{"formula": "KBeF3", "sg": "P21", "xc": "r²SCAN+rVV10", "formation enthalpy [eV/atom]": -3.4}
{"formula": "Na3TcCl6", "sg": "#148", "xc": "r2SCAN", "formation enthalpy [eV/atom]": -1.6}
{"formula": "LaMn12B6", "sg": "#12", "xc": "r2SCAN", "formation enthalpy [eV/atom]": -0.2}
{"formula": "TaB3", "sg": "#166", "xc": "r2SCAN", "formation enthalpy [eV/atom]": -0.5}